Computed values

DFT (PBEsol) gives Fe2CuAl3 [P4/mmm] a bulk modulus of 170 GPa.
HSE12s predicts that the (100) surface of SrZnIn2Sn [I4mm] (9.5 Å film) has a density of states within about 0.2 eV of the Fermi level of 0.426 states/eV per atom.
N12-SX gives a monoclinic ordered Cd0.4Zn0.6Se0.4Te0.6(010) slab [Cm] (film thickness 8.6 Å) an electron affinity of 3.30 eV.
PET-MAD-S 1.6 (machine-learned potential) gives Ag3SF2 [Immm] a formation energy of -0.91 eV per atom.
DFT (PBEsol) gives a hexagonal RuCoNi2(11-20) slab [P-6m2] (film thickness 5.1 Å) a density of states within about 0.2 eV of the Fermi level of 1.605 states/eV per atom, a spin polarisation near the Fermi level of -41.93 % and a largest spin moment on one atom of 1.951 μB.
r2SCAN+SOC gives Al-site Ga in tetragonal SrScPd2Al [I-4m2] (1 of 5 replaced) a density of states within about 0.4 eV of the Fermi level of 0.676 states/eV per atom.
r2SCAN meta-GGA predicts that Ag substituting for Rh (12-fold site) in YRh3P [I4mm] (1 in 15) has a density of states within about 0.4 eV of the Fermi level of 0.468 states/eV per atom.
r2SCAN meta-GGA gives the (0001) surface of In2Te3 [R-3c] (13.3 Å film) a calculated band gap of 0.00 eV. In experiments on bulk In2Te3 (sphalerite, high-temperature, F-43m), the band gap is 1.0 eV (298 K, approximate).
r2SCAN+SOC gives neutral interstitial H in tetragonal ordered Sr0.25Ca0.75Au [P4/mmm] (32-atom supercell, referenced to the pure elements) (remark: doubtful: it includes the strain energy of another functional's geometry) a formation energy of -0.17 eV.
DFT (PBEsol) gives the (001) surface of Ba2TaO4 [I4/mmm] (19.9 Å film) a work function of 2.39 eV.
r2SCAN meta-GGA gives Zn-site Al in tetragonal BaAuZn2Si [I4mm] (1 of 10 replaced) a lattice constant a of 4.411 Å, a lattice constant c of 11.03 Å, a mean distance from the doped site to its 4 nearest neighbours of 2.603 Å and a change in volume per atom of 0.274 %.
r2SCAN+rVV10 predicts that Ga substituting for Ti in geikielite (MgTiO3) [R-3] (1 in 8) has a net spin moment of the cell of 1 μB and a largest spin moment on one atom of 0.187 μB.
PET-MAD-S 1.6 (machine-learned potential) predicts that LaRh2Si2 [I4/mmm] has a volume of 17.7 Å³ per atom.
HSE12 predicts that Zn-site Hg in hexagonal Mg2LaZn3 [P6/mmm] (1 of 18 replaced) has a density of states within about 0.4 eV of the Fermi level of 0.327 states/eV per atom.
r2SCAN+SOC predicts that the (100) surface of TaMo [P4/nmm] (8.0 Å film) (remark: doubtful: it includes the strain energy of another functional's geometry) has a surface energy of 3.48 J/m².
DFT (PBEsol) gives La2AuZn4Al3 [P-4m2] a density of states within about 0.4 eV of the Fermi level of 0.498 states/eV per atom.
GW (G0W0 from r2SCAN) predicts that a neutral La vacancy (site 1 of 2) in SrLa2ZrO6 [R3] (70-atom cell) (remark: doubtful) has a calculated widest gap near the Fermi level of 3.006 eV and a calculated gap between filled and empty levels of 2.807 eV.
r2SCAN meta-GGA predicts that Rh-site Co in tetragonal LaMnRhGe2 [I-4m2] (1 of 6 replaced) (remark: doubtful) has a density of states within about 0.4 eV of the Fermi level of 0.490 states/eV per atom, a spin polarisation near the Fermi level of 5.63 %, a net spin moment of the cell of 0.912 μB and a largest spin moment on one atom of 3.740 μB.
HSE06 hybrid DFT predicts that orthorhombic La3BiO7 [Cmcm] has a lattice constant a of 7.839 Å, a lattice constant b of 11.16 Å and a lattice constant c of 7.962 Å.
r2SCAN+D3(BJ) gives the (010) surface of Ag2Zn2TeO6 [C2/m] (4.6 Å film) an ionization potential of 5.38 eV.
HSE06 hybrid DFT predicts that the (110) surface of Ta3Pt4 [I4/mmm] (4.7 Å film) has a calculated band gap of 0.00 eV.
DFT (PBEsol) gives an orthorhombic Ga3N2P(100) slab [Imm2] (film thickness 5.1 Å) an ionization potential of 5.41 eV.
r2SCAN meta-GGA predicts that a neutral Mg monovacancy in tetragonal MgAuCu2 [P4/mmm] (32-site supercell) has a mean outward shift of the defect site's first shell of neighbours of -0.060 Å and a largest shift of a host atom of 0.070 Å.
HSE06 hybrid DFT gives Mo-site Sn in β-zinc molybdate (1 of 4 replaced) a calculated widest gap near the Fermi level of 2.029 eV, a calculated gap between filled and empty levels of 2.029 eV, a net spin moment of the cell of 2 μB and a largest spin moment on one atom of 0.848 μB. Experiment gives undoped ZnMoO4 (wolframite, P2/c) a band gap of 3.22 eV.
r2SCAN+rVV10 predicts that a neutral Sn antisite on the S site (next to 5 Pb) in orthorhombic Pb3SnS4 [Amm2] (24-atom supercell, referenced to the pure elements) has a formation energy of 3.44 eV.
r2SCAN meta-GGA gives a (001)-oriented surface of orthorhombic Y2Se3 (yttrium sesquiselenide) [Fddd] (film thickness 6.0 Å) an ionization potential of 5.21 eV.
PET-OMAD-S (machine-learned potential) predicts that an orthorhombic LaPSe(110) slab [Pnma] (film thickness 10.3 Å) has a surface energy of 0.57 J/m².
r2SCAN+D3(BJ) predicts that Mo2VSe5Te [Cm] has a mean spacing of the layers of 6.559 Å.
DFT (PBEsol) predicts that Cd4Te3Se [P-43m] has a hole mass (harmonic mean over directions) of 0.130 m_e, a highest zone-centre vibration of the computed cell of 166.8 cm⁻¹ and an energy of mixing from CdSe and CdTe in the F-43m structure of 9.902 meV/atom.
r2SCAN meta-GGA gives Au-site Ag (next to 6 Al) in orthorhombic Sr2Au5Al5 [Pmmm] (1 of 10 replaced) a lattice constant a of 4.362 Å, a lattice constant b of 5.551 Å, a lattice constant c of 9.949 Å, a mean distance from the doped site to its 6 nearest neighbours of 2.760 Å and a change in volume per atom of 0.170 %.
r2SCAN+D3(BJ)-ATM predicts that a tetragonal BaPd2InGe(100) slab [P4/nmm] (film thickness 9.0 Å) has a surface energy of 0.93 J/m².
DFT (PBEsol) predicts that a hexagonal Ir2B3(10-10) slab [P63/mmc] (film thickness 10.7 Å) has a surface energy of 1.98 J/m².